Computed values

According to r²SCAN-D4/SMD//B3LYP-D4, the aqueous cleavage of the Si-O bond of Si(OH)2-O in the ring Si(OH)2O(Si(OH)2O)2 (a cluster model of strained SiO2) by HF (3 extra explicit H2O, [etchant] = 1 M, associative pathway) (remark: this method missed its lab check; the change with temperature is unreliable) has a log10 of the reaction rate per bond in 1/s from the Eyring equation at 80 °C with 1 M etchant of 5.4.
At the BEEF-vdW on rev-vdW-DF2 geometries level, an ordered monolayer of the carboxylic acid C13H26O2 (R-COOH → RCOO* + H*, R = dodecyl, H* on a surface anion) on bare monoclinic HfO2(001) (2.53 molecules per nm², 2 per cell) (remark: this kind of calculation missed its lab check; such changes were mostly too negative; includes a rearrangement of the surface) shows a work function change upon coating (vacuum level shift, no band bending) of -1.68 eV.
At the HSE06 (partly with r²SCAN force constants) + T-matrix and Boltzmann transport level, Mg on In's site in ZnInGaO4 (R3m) (ordered model, charge -1, no free-carrier scattering, 1e20 defects/cm³, 300 K, relaxation-time approximation) (remark: the same calculation in r2SCAN missed its lab check on dopants that give free carriers; the defect's scattering is probably a little low; the real, disordered material conducts heat much less well) shows an upper cutoff frequency for 50% of the cumulative phonon thermal conductivity of 1.7 THz and a phonon MFP at 50% thermal conductivity accumulation of 170 nm.
According to PBE0-D3(BJ)//ωB97X-D3(BJ), gaseous WHF2⁻ (triplet, anion of: difluorohydridotungsten) (remark: the singlet is spin-contaminated, so the true gap may differ much; a ground state's spin is unsure) has a ΔE$_{elec}$(singlet − triplet) of 0.08 eV.
According to r²SCAN+rVV10, Pt/1T-PtSe$_2$ monolayer with one upper-face Se monovacancy (one Pt atom, no substrate) (at the highest point of the minimum-energy path through the sheet) has a z coordinate relative to the sheet's mid-plane of -0.20 Å, a q$_{Bader}$(Pt) of -0.01 e, a m$_{Hirshfeld}$(Pt) of 0.00 μB, a total magnetic moment of 0 μB, a smallest Pt···Pt distance of 2.49 Å and a minimum Pt–Se separation of 2.50 Å.
According to r²SCAN+rVV10//rev-vdW-DF2, the elementary step *Ni(tmeda)Cl2 + *AlCl3 → *Ni(tmeda)Cl + *AlCl4 on NiAl(110) (Al/Ni-terminated) (tmeda: tetramethylethylenediamine) (remark: this method puts whole depositions too far uphill) has a ΔE$_{rxn}$ (species adsorbed separately) of -0.14 eV.
According to RPBE + Boltzmann transport, rocksalt tantalum monocarbide (remark: the same calculation in r2SCAN missed its lab check; the phonons aren't converged; the mean free path is too short for Boltzmann transport to be reliable) has an electron-phonon resistivity ρ$_e$-ph at T = 295 K of 18.4 μΩ cm, an electron-phonon resistivity ρ$_e$-ph at T = 373 K of 23.9 μΩ cm and an electron-phonon resistivity ρ$_e$-ph at T = 673 K of 44.0 μΩ cm.
According to rev-vdW-DF2, the reaction H2* + O* → OH* + H* on Ru(0001) precovered with 11.8 O per nm² (1.02 nm² cell) has a r‡(H–H), breaking bond of 0.97 Å, a forming H-O bond distance at the TS of 1.35 Å, a modulus of the imaginary harmonic frequency of the transition structure on a rigid slab of 1247 cm^-1, a net Bader charge of the adsorbate at the transition state of -0.65 e and an E$_{ZPE}$(TS) − E$_{ZPE}$(IS) of 0.03 eV.
At the ωB97M-V//ωB97X-D3(BJ) level, the gas-phase dissociation CoCl2(NHMe2)⁺ → CoCl2 + HNMe2⁺ (remark: not checked against measurements) shows a reaction energy for dissociation at 0 K of 0.36 eV.
At the PBEsol (partly with r²SCAN force constants) + T-matrix and Boltzmann transport level, substitutional O in diamond-cubic germanium (off-site O (O_i-vacancy-like), q = -1, total spin moment 1 μ$_B$, carrier scattering not included) (remark: the same calculation in r2SCAN missed its lab check on dopants that give free carriers; leaves out scattering by the defect's spin or reorientation; rough, as it's largely extrapolated to long waves; from a small supercell, whose images affect the defect strongly; the host's gap nearly or wholly closes in this functional; rough, as an atom is too loosely held to be harmonic; the force constants are rough; sensitive to a small gap between the defect's levels) shows a κ$_{lat}$(300 K) at a defect concentration of 1×10²¹ cm⁻³ of 5.41 W/(m K).
At the transition-state theory on optB88-vdW//r²SCAN+rVV10 level, the reaction [C2H3O2]* + MoF6 → F* + [C2H3O2]MoF5* at a full inhibitor layer of acetic acid (bound by AcOH → C2H3O2* + ½ H2; 7.4 per nm²) on bare W(110) (1.48 nm² cell, gas at 10 Pa) (remark: not checked against measurements; each molecule is taken to wait as the bound ion; with estimated vibrations) shows a decadic logarithm of the reverse reaction rate constant, k in s⁻¹, at 400 °C of -5.6 and a log10 of the reaction probability per impingement at T = 400 °C of -18.0.
According to DFT-r2SCAN, an O atom (bonded to 2 In, 1 Ga and 1 Zn at 1.91 to 2.27 Å) in non-crystalline In–Ga–Zn oxide with [In]:[Ga]:[Zn] = 2:1:3 (quenched sample no. 2, free of defects) (remark: such values missed their lab check; a learned potential made the glass) has a ¹⁷O QCC (C_Q) of 2.49 MHz and an asymmetry parameter η of the electric field gradient tensor of 0.64.
At the r²SCAN with semicore states level, a Ga atom (bonded to 5 O at 1.85 to 1.97 Å) in amorphous Ga-Zn-O with Ga:Zn = 1:1 (quenched sample no. 2, free of defects) (remark: such values missed their lab check; a learned potential made the glass) shows a ⁷¹Ga quadrupole coupling constant (C_Q) of 25.6 MHz.
According to r²SCAN-D4//ωB97X-D3(BJ), the gas-phase reaction RuCp2 + SiH(OSiH3)3 → RuHCp + Si(OSiH3)3(cyclo[CHCHCHCHCH]) (second reactant: a molecular model of a hydride; surface modeled: silica) (remark: not checked against measurements) has a singlet TS enthalpy at 298 K with respect to the isolated reactants (step 2 of 2) of 186.4 kJ mol⁻¹.
According to a collision-limit estimate on PBE0-D3(BJ), the gas-phase reaction LaI2 → LaI + I (remark: not checked against measurements; a ground state's spin is unsure) has a log10 of the upper-bound first-order rate constant (s⁻¹) in the high-pressure limit at 200 °C of -25.7, a log10 of the upper-bound first-order rate constant (s⁻¹) in the high-pressure limit at 300 °C of -18.6 and a log10 of the upper-bound first-order rate constant (s⁻¹) in the high-pressure limit at 400 °C of -13.6.
At the scalar-relativistic r²SCAN level, a single gas-phase pair of neutral He and Mn atoms (lowest-energy electronic solution found) shows a relative energy E$_{rel}$ of the second-lowest vs. the lowest electronic configuration found at 0.4 Å of 0.18 eV, a relative energy E$_{rel}$ of the second-lowest vs. the lowest electronic configuration found at 0.45 Å of 0.09 eV, a relative energy E$_{rel}$ of the second-lowest vs. the lowest electronic configuration found at 0.5 Å of 0.04 eV, a relative energy E$_{rel}$ of the second-lowest vs. the lowest electronic configuration found at 0.6 Å of 0.02 eV, a relative energy E$_{rel}$ of the second-lowest vs. the lowest electronic configuration found at 0.7 Å of 0.08 eV and a relative energy E$_{rel}$ of the second-lowest vs. the lowest electronic configuration found at 0.8 Å of 0.24 eV.